{"formula": "In2AlAsSb2", "sg": "C2/m, monoclinic", "xc": "PBE", "mean bond length between the As site and its 2 nearest neighbours [Å]": 2.497}
{"formula": "ordered Cs1.5K0.5AgAs", "sg": "Pm, monoclinic", "xc": "PBE", "mean bond length between the As site and its 2 nearest neighbours [Å]": 2.564}